| Compound | System | Functional | p-projected spin magnetization within the atom's PAW sphere [electrons] |
|---|---|---|---|
| alpha-quartz silica | S incorporated on the O sublattice, charge +1, spin 1/2, about C1 symmetry, nucleus: O with 2 Si at 1.59 to 1.63 Å, 2.87 Å from the atom with the most spin | HSE06 | 0.023 |